DFT results

crystal	symmetry	system	method	surface energy [J/m²]
Ba2Sn3Ge3	P-6m2	(10-10) surface	DFT-r2SCAN	0.43
BiV3O9	#15	(31-1) facet	r²SCAN+rVV10	0.63
chalcopyrite BeSiAs2	#122	(101) facet	r²SCAN+rVV10	1.22
GaGe6As	#121	(101) facet	DFT-r2SCAN	1.06